{"compound": "GB self-diffusion in hcp Ru (along the (11-23)[1-100] symmetric tilt GB)", "method": "PBEsol", "remark": "the same calculation in r2SCAN missed its lab check", "E_f(V_Ru) [eV]": 1.79, "energy of formation of a Ru self-interstitial [eV]": 1.83}